First-principles data

Crystal  Space group  Functional  Calculated energy gap [eV]
thortveitite-type Mg2As2O7  C2/m  an optimally tuned hybrid with spin-orbit coupling  7.12